Relaxed structures from a DFT study of Rh(acac)(cod) adsorbed on Rh(111) precovered with 5.1 O per nm²

They can include metastable forms and reference structures, such as a clean host or a free molecule. Learned potentials proposed many of the starting structures, and made any amorphous part.

A slab (C13H19O10Rh101), relaxed in rev-vdW-DF2 with the first 50 atoms held:
143
Lattice="13.4753 0 0 -6.7377 11.67 0 0 0 27.5" pbc="T T F"
Rh 0 1.556 6
Rh 2.695 1.556 6
Rh 5.39 1.556 6
Rh 8.085 1.556 6
Rh 10.78 1.556 6
Rh -1.347 3.89 6
Rh 1.348 3.89 6
Rh 4.043 3.89 6
Rh 6.738 3.89 6
Rh 9.433 3.89 6
Rh -2.695 6.224 6
Rh 0 6.224 6
Rh 2.695 6.224 6
Rh 5.39 6.224 6
Rh 8.085 6.224 6
Rh -4.043 8.558 6
Rh -1.347 8.558 6
Rh 1.348 8.558 6
Rh 4.043 8.558 6
Rh 6.738 8.558 6
Rh -5.39 10.892 6
Rh -2.695 10.892 6
Rh 0 10.892 6
Rh 2.695 10.892 6
Rh 5.39 10.892 6
Rh 1.348 0.778 8.2
Rh 4.043 0.778 8.2
Rh 6.738 0.778 8.2
Rh 9.433 0.778 8.2
Rh 12.128 0.778 8.2
Rh 0 3.112 8.2
Rh 2.695 3.112 8.2
Rh 5.39 3.112 8.2
Rh 8.085 3.112 8.2
Rh 10.78 3.112 8.2
Rh -1.347 5.446 8.2
Rh 1.348 5.446 8.2
Rh 4.043 5.446 8.2
Rh 6.738 5.446 8.2
Rh 9.433 5.446 8.2
Rh -2.695 7.78 8.2
Rh 0 7.78 8.2
Rh 2.695 7.78 8.2
Rh 5.39 7.78 8.2
Rh 8.085 7.78 8.2
Rh -4.043 10.114 8.2
Rh -1.347 10.114 8.2
Rh 1.348 10.114 8.2
Rh 4.043 10.114 8.2
Rh 6.738 10.114 8.2
Rh 1.345 2.347 10.335
Rh 9.438 2.332 10.344
Rh 2.7 4.673 10.335
Rh 4.04 6.997 10.324
Rh -2.682 9.329 10.347
Rh -1.351 11.665 10.334
Rh 4.048 11.658 10.342
Rh 8.086 0.004 10.374
Rh -1.341 2.335 10.395
Rh 4.03 2.324 10.388
Rh 6.731 2.349 10.371
Rh 0.001 4.682 10.39
Rh 5.384 4.678 10.384
Rh 8.074 4.683 10.365
Rh 10.76 4.66 10.393
Rh -1.372 6.982 10.384
Rh 1.358 6.993 10.365
Rh 6.738 7.013 10.396
Rh 9.418 7.005 10.382
Rh -5.386 9.347 10.361
Rh -0.009 9.338 10.367
Rh 2.684 9.325 10.399
Rh 5.375 9.334 10.361
Rh -4.037 11.656 10.389
Rh 6.732 11.668 10.353
Rh 2.682 1.542 12.549
Rh 8.098 1.564 12.496
Rh -4.021 8.585 12.515
Rh 6.752 8.587 12.544
Rh 10.796 1.534 12.555
Rh 0.021 1.614 12.576
Rh 5.38 1.602 12.574
Rh 4.081 3.835 12.598
Rh 9.47 3.808 12.555
Rh -1.314 3.886 12.576
Rh 1.325 3.932 12.571
Rh 6.762 3.896 12.626
Rh -2.77 6.162 12.584
Rh -0.009 6.228 12.582
Rh 5.415 6.242 12.562
Rh 3.991 8.517 12.56
Rh 1.31 8.568 12.598
Rh 0.032 10.927 12.596
Rh 2.648 10.851 12.597
Rh 2.711 6.211 12.729
Rh 8.051 6.272 12.671
Rh -1.346 8.513 12.705
Rh -5.422 10.914 12.699
Rh -2.683 10.89 12.701
Rh 5.337 10.859 12.7
O 5.504 0.11 13.845
O 10.642 0.048 13.861
O 1.355 0.908 13.874
O 2.713 4.512 13.851
O 4.17 7.054 13.872
O 0.061 7.712 13.904
O -2.769 9.266 13.879
O 6.703 10.011 13.903
O 8.794 3.342 14.476
C 7.6 4.013 14.612
O -3.372 6.017 14.631
C 7.663 5.48 14.677
H 12.264 1.802 14.775
C 8.794 6.37 14.768
Rh 10.823 4.113 15.128
H 6.746 5.923 15.082
H 0.775 4.569 15.322
H 6.567 2.264 15.361
H -4.097 8.365 15.385
H 7.613 8.066 15.45
C 6.669 3.332 15.596
H 5.672 3.795 15.59
H -1.013 6.124 15.637
C 8.605 7.619 15.6
C -1.35 2.424 15.666
H 10.148 1.642 15.799
H 0.771 2.309 15.863
C -1.101 5.146 16.126
C 0.183 4.365 16.228
C 10.866 2.317 16.279
C -0.059 2.85 16.341
H 7.096 3.427 16.613
H 8.696 7.33 16.663
C -2.206 4.975 17.009
H 0.79 4.739 17.075
H -2.891 5.825 17.101
H -0.076 2.525 17.393
C 10.559 2.667 17.716
H 9.465 2.767 17.812
C -2.245 3.98 18.156
H 10.848 1.827 18.376
H -1.227 3.794 18.526
H 10.668 4.416 18.995

A slab (C13H19O10Rh101), relaxed in rev-vdW-DF2 with the first 50 atoms held:
143
Lattice="13.4753 0 0 -6.7377 11.67 0 0 0 27.5" pbc="T T F"
Rh 0 1.556 6
Rh 2.695 1.556 6
Rh 5.39 1.556 6
Rh 8.085 1.556 6
Rh 10.78 1.556 6
Rh -1.347 3.89 6
Rh 1.348 3.89 6
Rh 4.043 3.89 6
Rh 6.738 3.89 6
Rh 9.433 3.89 6
Rh -2.695 6.224 6
Rh 0 6.224 6
Rh 2.695 6.224 6
Rh 5.39 6.224 6
Rh 8.085 6.224 6
Rh -4.043 8.558 6
Rh -1.347 8.558 6
Rh 1.348 8.558 6
Rh 4.043 8.558 6
Rh 6.738 8.558 6
Rh -5.39 10.892 6
Rh -2.695 10.892 6
Rh 0 10.892 6
Rh 2.695 10.892 6
Rh 5.39 10.892 6
Rh 1.348 0.778 8.2
Rh 4.043 0.778 8.2
Rh 6.738 0.778 8.2
Rh 9.433 0.778 8.2
Rh 12.128 0.778 8.2
Rh 0 3.112 8.2
Rh 2.695 3.112 8.2
Rh 5.39 3.112 8.2
Rh 8.085 3.112 8.2
Rh 10.78 3.112 8.2
Rh -1.347 5.446 8.2
Rh 1.348 5.446 8.2
Rh 4.043 5.446 8.2
Rh 6.738 5.446 8.2
Rh 9.433 5.446 8.2
Rh -2.695 7.78 8.2
Rh 0 7.78 8.2
Rh 2.695 7.78 8.2
Rh 5.39 7.78 8.2
Rh 8.085 7.78 8.2
Rh -4.043 10.114 8.2
Rh -1.347 10.114 8.2
Rh 1.348 10.114 8.2
Rh 4.043 10.114 8.2
Rh 6.738 10.114 8.2
Rh 0 0.007 10.337
Rh 5.396 0.008 10.342
Rh 4.054 2.349 10.345
Rh 9.421 2.332 10.341
Rh 1.343 6.994 10.337
Rh 4.041 6.995 10.342
Rh 2.699 0.006 10.403
Rh 1.355 2.336 10.367
Rh 6.739 2.346 10.402
Rh 12.113 2.336 10.373
Rh -0.008 4.666 10.379
Rh 2.699 4.684 10.367
Rh 5.394 4.674 10.394
Rh 8.074 4.674 10.369
Rh 10.755 4.664 10.393
Rh -1.379 6.993 10.385
Rh 6.741 7.009 10.37
Rh 9.416 7.003 10.363
Rh -2.693 9.346 10.389
Rh 0.009 9.325 10.362
Rh 2.688 9.329 10.409
Rh 5.367 9.33 10.365
Rh 8.077 9.339 10.361
Rh 1.335 11.657 10.373
Rh 4.045 11.653 10.363
Rh -0.035 1.579 12.511
Rh -4.043 8.569 12.51
Rh 8.037 1.512 12.59
Rh 10.788 1.53 12.57
Rh 5.426 1.595 12.609
Rh 9.451 3.842 12.562
Rh -1.331 3.874 12.555
Rh 1.311 3.934 12.579
Rh 6.767 3.887 12.623
Rh 4.064 3.967 12.609
Rh -2.744 6.203 12.575
Rh -0.032 6.156 12.57
Rh 2.691 6.225 12.59
Rh 5.414 6.19 12.564
Rh -1.397 8.517 12.633
Rh 6.768 8.572 12.635
Rh -5.399 10.92 12.568
Rh -0.002 10.867 12.595
Rh 2.704 10.875 12.593
Rh 5.405 10.91 12.589
Rh 2.65 1.579 12.678
Rh 8.098 6.259 12.654
Rh 1.35 8.558 12.687
Rh 4.027 8.578 12.695
Rh -2.739 10.905 12.674
O 9.434 0.757 13.834
O 2.674 3.243 13.842
O -0.061 7.645 13.842
O 5.429 7.691 13.845
O -1.325 10.117 13.84
O 4.096 0.853 13.855
O 2.683 7.697 13.884
O 6.753 10.221 13.865
O 8.843 3.495 14.526
O -3.294 6.084 14.624
H 12.144 1.785 14.727
C 7.658 4.156 14.66
C 7.724 5.621 14.702
C 8.88 6.48 14.717
H -4.034 8.573 14.908
Rh 10.865 4.179 15.135
H 6.816 6.1 15.082
H 0.865 4.482 15.191
H 6.614 2.411 15.401
C 8.766 7.831 15.383
H 7.742 8.222 15.378
H -0.84 6.112 15.548
C -1.379 2.434 15.616
C 6.71 3.481 15.632
H 5.714 3.943 15.609
H 0.754 2.229 15.67
H 10.089 1.765 15.87
C -0.958 5.144 16.05
C 0.286 4.296 16.11
C -0.025 2.791 16.209
C 10.872 2.399 16.305
H -4.362 7.731 16.428
H 7.124 3.581 16.654
H 0.934 4.626 16.945
C -2.027 5.035 16.983
H -2.67 5.914 17.098
H 0.013 2.443 17.254
C 10.666 2.775 17.755
H 9.586 2.933 17.91
C -2.046 4.053 18.141
H 10.947 1.925 18.406
H -1.016 3.816 18.446
H -2.529 4.522 19.011

A slab (C13H19O10Rh101), relaxed in rev-vdW-DF2 with the first 50 atoms held:
143
Lattice="13.4753 0 0 -6.7377 11.67 0 0 0 27.5" pbc="T T F"
Rh 0 1.556 6
Rh 2.695 1.556 6
Rh 5.39 1.556 6
Rh 8.085 1.556 6
Rh 10.78 1.556 6
Rh -1.347 3.89 6
Rh 1.348 3.89 6
Rh 4.043 3.89 6
Rh 6.738 3.89 6
Rh 9.433 3.89 6
Rh -2.695 6.224 6
Rh 0 6.224 6
Rh 2.695 6.224 6
Rh 5.39 6.224 6
Rh 8.085 6.224 6
Rh -4.043 8.558 6
Rh -1.347 8.558 6
Rh 1.348 8.558 6
Rh 4.043 8.558 6
Rh 6.738 8.558 6
Rh -5.39 10.892 6
Rh -2.695 10.892 6
Rh 0 10.892 6
Rh 2.695 10.892 6
Rh 5.39 10.892 6
Rh 1.348 0.778 8.2
Rh 4.043 0.778 8.2
Rh 6.738 0.778 8.2
Rh 9.433 0.778 8.2
Rh 12.128 0.778 8.2
Rh 0 3.112 8.2
Rh 2.695 3.112 8.2
Rh 5.39 3.112 8.2
Rh 8.085 3.112 8.2
Rh 10.78 3.112 8.2
Rh -1.347 5.446 8.2
Rh 1.348 5.446 8.2
Rh 4.043 5.446 8.2
Rh 6.738 5.446 8.2
Rh 9.433 5.446 8.2
Rh -2.695 7.78 8.2
Rh 0 7.78 8.2
Rh 2.695 7.78 8.2
Rh 5.39 7.78 8.2
Rh 8.085 7.78 8.2
Rh -4.043 10.114 8.2
Rh -1.347 10.114 8.2
Rh 1.348 10.114 8.2
Rh 4.043 10.114 8.2
Rh 6.738 10.114 8.2
Rh 5.392 -0.001 10.348
Rh 1.346 2.347 10.344
Rh 2.698 4.67 10.32
Rh 1.349 6.998 10.348
Rh 5.379 9.338 10.329
Rh -4.032 11.664 10.349
Rh 1.344 11.669 10.334
Rh 4.039 11.66 10.336
Rh -1.333 2.334 10.385
Rh 4.027 2.329 10.383
Rh 6.731 2.34 10.386
Rh 9.433 2.321 10.351
Rh -0.002 4.677 10.396
Rh 5.393 4.663 10.365
Rh 8.079 4.671 10.367
Rh 10.761 4.662 10.398
Rh -1.375 6.983 10.383
Rh 4.048 6.996 10.372
Rh 6.746 7.001 10.367
Rh 9.416 7.004 10.382
Rh -2.683 9.328 10.35
Rh -0.005 9.344 10.395
Rh 2.685 9.345 10.438
Rh -5.395 9.353 10.378
Rh 6.724 11.665 10.356
Rh 8.089 1.556 12.543
Rh 10.829 1.56 12.538
Rh 9.456 3.801 12.528
Rh 5.416 6.2 12.487
Rh -4.074 8.586 12.519
Rh 2.67 1.542 12.563
Rh 0.028 1.588 12.584
Rh 5.349 1.623 12.573
Rh -1.32 3.887 12.583
Rh 1.344 3.941 12.589
Rh 4.083 3.861 12.599
Rh -2.774 6.157 12.606
Rh -0.036 6.207 12.576
Rh 2.744 6.22 12.6
Rh 1.348 8.493 12.604
Rh 4.005 8.498 12.605
Rh 6.754 8.561 12.563
Rh -5.407 10.934 12.571
Rh -2.712 10.876 12.648
Rh 6.791 3.882 12.668
Rh 8.055 6.275 12.686
Rh -1.339 8.511 12.692
Rh 2.676 10.836 12.712
Rh -0.007 10.904 12.696
Rh 5.395 10.852 12.663
O 5.322 0.146 13.841
O 10.815 0.101 13.838
O 2.748 4.662 13.83
O 5.395 9.157 13.85
O 8.086 0.089 13.862
O 1.336 0.804 13.87
O 0.055 7.691 13.9
O -2.783 9.256 13.853
O 8.957 3.474 14.513
C 7.702 4.051 14.632
C 7.673 5.518 14.688
O -3.38 6.128 14.668
C 8.772 6.454 14.769
H 11.687 1.752 15.126
H 0.665 4.121 15.068
H 6.735 5.918 15.091
H 6.812 2.233 15.4
Rh 10.731 4.274 15.377
H -0.729 6.029 15.425
H 7.52 8.098 15.445
H -4.204 8.479 15.368
C 6.827 3.308 15.624
H 5.797 3.69 15.614
C 8.534 7.701 15.591
H 0.4 1.984 15.926
C 11.788 2.459 15.953
C -0.908 5.143 16.046
C 0.211 4.135 16.074
C -0.264 2.712 16.417
H 9.752 2.071 16.451
H 7.245 3.447 16.64
C 10.639 2.649 16.739
H 8.646 7.421 16.655
H 1.017 4.468 16.756
C -1.899 5.259 17.047
H -2.436 6.214 17.091
H -0.191 2.519 17.499
C 10.618 3.198 18.148
C -1.938 4.422 18.315
H 9.58 3.489 18.381
H -0.919 4.111 18.585
H 10.882 2.403 18.87
H -2.303 5.044 19.146

A slab (C13H19O10Rh101), relaxed in rev-vdW-DF2 with the first 50 atoms held:
143
Lattice="13.4753 0 0 -6.7377 11.67 0 0 0 27.5" pbc="T T F"
Rh 0 1.556 6
Rh 2.695 1.556 6
Rh 5.39 1.556 6
Rh 8.085 1.556 6
Rh 10.78 1.556 6
Rh -1.347 3.89 6
Rh 1.348 3.89 6
Rh 4.043 3.89 6
Rh 6.738 3.89 6
Rh 9.433 3.89 6
Rh -2.695 6.224 6
Rh 0 6.224 6
Rh 2.695 6.224 6
Rh 5.39 6.224 6
Rh 8.085 6.224 6
Rh -4.043 8.558 6
Rh -1.347 8.558 6
Rh 1.348 8.558 6
Rh 4.043 8.558 6
Rh 6.738 8.558 6
Rh -5.39 10.892 6
Rh -2.695 10.892 6
Rh 0 10.892 6
Rh 2.695 10.892 6
Rh 5.39 10.892 6
Rh 1.348 0.778 8.2
Rh 4.043 0.778 8.2
Rh 6.738 0.778 8.2
Rh 9.433 0.778 8.2
Rh 12.128 0.778 8.2
Rh 0 3.112 8.2
Rh 2.695 3.112 8.2
Rh 5.39 3.112 8.2
Rh 8.085 3.112 8.2
Rh 10.78 3.112 8.2
Rh -1.347 5.446 8.2
Rh 1.348 5.446 8.2
Rh 4.043 5.446 8.2
Rh 6.738 5.446 8.2
Rh 9.433 5.446 8.2
Rh -2.695 7.78 8.2
Rh 0 7.78 8.2
Rh 2.695 7.78 8.2
Rh 5.39 7.78 8.2
Rh 8.085 7.78 8.2
Rh -4.043 10.114 8.2
Rh -1.347 10.114 8.2
Rh 1.348 10.114 8.2
Rh 4.043 10.114 8.2
Rh 6.738 10.114 8.2
Rh 2.699 0 10.341
Rh 4.048 2.332 10.321
Rh 1.349 7.008 10.326
Rh -2.693 9.336 10.312
Rh 5.385 9.335 10.34
Rh 1.343 11.665 10.317
Rh 4.039 11.658 10.339
Rh 5.376 0 10.413
Rh -1.349 2.336 10.357
Rh 1.363 2.331 10.366
Rh 6.734 2.349 10.391
Rh 9.423 2.316 10.352
Rh -0.002 4.671 10.364
Rh 2.708 4.678 10.392
Rh 5.4 4.666 10.376
Rh 8.078 4.677 10.362
Rh 10.758 4.668 10.39
Rh -1.374 6.985 10.397
Rh 4.046 7.002 10.35
Rh 6.735 7.005 10.396
Rh 9.416 6.999 10.376
Rh -5.385 9.342 10.366
Rh -0.002 9.332 10.39
Rh 2.71 9.334 10.449
Rh 6.731 11.664 10.376
Rh 0.004 1.599 12.501
Rh 10.803 1.564 12.527
Rh 9.462 3.799 12.525
Rh 1.31 3.88 12.52
Rh -4.053 8.566 12.533
Rh -1.361 8.554 12.548
Rh 8.054 1.546 12.558
Rh 5.392 1.572 12.57
Rh -1.341 3.893 12.58
Rh 4.051 3.885 12.563
Rh -2.729 6.18 12.598
Rh -0.036 6.205 12.566
Rh 5.404 6.179 12.552
Rh 1.316 8.539 12.583
Rh 6.793 8.582 12.558
Rh -5.395 10.931 12.555
Rh -0.004 10.885 12.571
Rh 2.664 1.609 12.719
Rh 6.839 3.915 12.66
Rh 2.669 6.161 12.703
Rh 8.065 6.285 12.698
Rh 4.047 8.546 12.746
Rh 2.66 10.847 12.737
Rh -2.659 10.89 12.738
Rh 5.437 10.92 12.659
O 10.796 0.118 13.841
O -2.68 9.191 13.847
O 7.954 0.058 13.872
O 4.155 2.413 13.865
O 4.132 6.86 13.872
O 1.215 7.016 13.855
O 5.545 9.313 13.866
O -4.151 11.651 13.875
O 9.01 3.481 14.523
C 7.76 4.062 14.641
C 7.73 5.527 14.709
O -3.326 6.137 14.668
C 8.828 6.458 14.785
H 0.812 4.213 14.856
H 11.843 1.763 14.978
H 6.794 5.926 15.115
Rh 10.85 4.275 15.29
H -0.638 6.066 15.286
H 6.863 2.236 15.378
H -4.15 8.489 15.373
H 7.576 8.1 15.467
H 0.588 2.049 15.64
C 6.87 3.31 15.611
H 5.838 3.686 15.588
C 8.593 7.708 15.604
C 11.969 2.476 15.796
C 0.371 4.19 15.877
C -0.779 5.165 15.894
C -0.063 2.748 16.191
H 9.965 2.038 16.372
C 10.85 2.632 16.634
H 7.272 3.441 16.634
H 1.181 4.529 16.55
H 8.716 7.43 16.668
C -1.727 5.246 16.941
H -2.281 6.189 17.023
H 0.077 2.517 17.259
C 10.872 3.161 18.049
C -1.69 4.391 18.195
H 9.842 3.438 18.324
H -0.655 4.086 18.408
H 11.17 2.358 18.75
H -2.018 4.994 19.055

A slab (C13H19O10Rh101, net moment 0.4 μB), relaxed in rev-vdW-DF2 with the first 50 atoms held:
143
Lattice="13.4753 0 0 -6.7377 11.67 0 0 0 27.5" pbc="T T F"
Rh 0 1.556 6
Rh 2.695 1.556 6
Rh 5.39 1.556 6
Rh 8.085 1.556 6
Rh 10.78 1.556 6
Rh -1.347 3.89 6
Rh 1.348 3.89 6
Rh 4.043 3.89 6
Rh 6.738 3.89 6
Rh 9.433 3.89 6
Rh -2.695 6.224 6
Rh 0 6.224 6
Rh 2.695 6.224 6
Rh 5.39 6.224 6
Rh 8.085 6.224 6
Rh -4.043 8.558 6
Rh -1.347 8.558 6
Rh 1.348 8.558 6
Rh 4.043 8.558 6
Rh 6.738 8.558 6
Rh -5.39 10.892 6
Rh -2.695 10.892 6
Rh 0 10.892 6
Rh 2.695 10.892 6
Rh 5.39 10.892 6
Rh 1.348 0.778 8.2
Rh 4.043 0.778 8.2
Rh 6.738 0.778 8.2
Rh 9.433 0.778 8.2
Rh 12.128 0.778 8.2
Rh 0 3.112 8.2
Rh 2.695 3.112 8.2
Rh 5.39 3.112 8.2
Rh 8.085 3.112 8.2
Rh 10.78 3.112 8.2
Rh -1.347 5.446 8.2
Rh 1.348 5.446 8.2
Rh 4.043 5.446 8.2
Rh 6.738 5.446 8.2
Rh 9.433 5.446 8.2
Rh -2.695 7.78 8.2
Rh 0 7.78 8.2
Rh 2.695 7.78 8.2
Rh 5.39 7.78 8.2
Rh 8.085 7.78 8.2
Rh -4.043 10.114 8.2
Rh -1.347 10.114 8.2
Rh 1.348 10.114 8.2
Rh 4.043 10.114 8.2
Rh 6.738 10.114 8.2
Rh -0.002 0.009 10.346
Rh 1.349 2.334 10.322
Rh 5.396 4.671 10.35
Rh 8.083 4.673 10.322
Rh 10.772 4.665 10.345
Rh -2.696 9.337 10.322
Rh 2.693 9.333 10.321
Rh 1.354 11.666 10.343
Rh 5.373 0.001 10.36
Rh -1.348 2.347 10.388
Rh 4.036 2.336 10.408
Rh 6.732 2.341 10.359
Rh 9.42 2.33 10.388
Rh 0.007 4.668 10.357
Rh 2.692 4.662 10.352
Rh -4.034 6.992 10.402
Rh -1.342 7.017 10.361
Rh 1.347 7.008 10.406
Rh 4.036 7.007 10.355
Rh 6.734 6.999 10.407
Rh -5.383 9.324 10.357
Rh 5.385 9.33 10.363
Rh 0.003 9.353 10.399
Rh -4.059 11.667 10.4
Rh 4.049 11.664 10.389
Rh 10.778 1.557 12.536
Rh 2.73 1.536 12.603
Rh 8.099 1.518 12.578
Rh -0.029 1.596 12.599
Rh 5.376 1.581 12.616
Rh -1.391 3.896 12.584
Rh 1.347 3.869 12.585
Rh 4.108 3.892 12.589
Rh 6.745 3.911 12.584
Rh 9.414 3.851 12.592
Rh -2.671 6.21 12.578
Rh 0.022 6.221 12.608
Rh 2.655 6.169 12.594
Rh 5.354 6.283 12.599
Rh 8.079 6.276 12.605
Rh -4.024 8.511 12.605
Rh 1.303 8.54 12.6
Rh 6.726 8.543 12.604
Rh -1.318 8.606 12.595
Rh 4.013 8.57 12.583
Rh -5.423 10.874 12.574
Rh -2.759 10.902 12.602
Rh -0.003 10.932 12.571
Rh 2.73 10.899 12.601
Rh 5.409 10.932 12.59
O 1.361 2.313 13.82
O 8.09 4.694 13.805
O -2.696 9.342 13.833
O 2.652 9.339 13.822
O 6.736 0.796 13.856
O -1.338 5.434 13.855
O 4.032 5.444 13.852
O 6.719 10.12 13.856
H 5.058 8.259 15.008
H 8.103 2.354 15.688
H 9.889 2.495 15.836
H 3.323 6.921 15.808
H -2.408 8.106 15.826
H -2.653 4.605 16.113
H -1.472 6.596 16.094
C 4.885 8.392 16.093
H 4.862 5.176 16.244
H 7.013 8.979 16.158
H 4.339 9.351 16.186
C 8.927 2.744 16.304
C 9.872 5.074 16.368
C 8.759 4.227 16.499
C -3.592 6.468 16.534
C -2.292 7.221 16.467
C 4.033 7.213 16.596
C 6.241 8.473 16.749
O 7.566 4.59 16.812
O 8.855 7.204 16.772
C 4.896 6.013 16.951
Rh 6.981 6.51 17.112
H 8.867 2.239 17.282
H 3.427 7.508 17.466
H -2.042 7.583 17.477
C 6.486 8.317 18.127
C 5.364 5.74 18.249
H 5.638 4.703 18.47
H 7.445 8.697 18.497
H 4.475 8.612 18.842
C 5.399 8.116 19.172
C 5.144 6.622 19.461
H 4.125 6.472 19.866
H 5.699 8.618 20.104
H 5.837 6.284 20.247
